Q: What does r²SCAN give for CaMgAuAl [Cmc21, No. 36]?
A: The interband contribution to ε_2 at 0.5 eV is 52, the interband contribution to ε_2 at 0.75 eV is 42, the interband contribution to ε_2 at 1 eV is 32, the interband contribution to ε_2 at 1.25 eV is 23, the interband contribution to ε_2 at 1.5 eV is 16 and the interband contribution to ε_2 at 2 eV is 16.

Task: estimate the r²SCAN result for La3ON2 [Immm].
Answer: second-order elastic constant C44 63.8 GPa, second-order elastic constant C55 77.0 GPa and second-order elastic constant C66 66.0 GPa

Q: What does r²SCAN give for Mg3Pd4Pt3P2 [Cmmm, No. 65]?
A: The average Bader volume of Mg is 6.4 Å³, the average Bader volume of Pd is 19.9 Å³, the average Bader volume of Pt is 24.3 Å³ and the average Bader volume of P is 15.5 Å³.

Q: What does r²SCAN give for cubic double perovskite Ba2YBiO6?
A: The band gap pressure coefficient is 65.9 meV/GPa, the calculated hydrostatic deformation potential of the gap (dE_g/dlnV) is -8.47 eV and the modulus of hydrostatic compression is 128 GPa.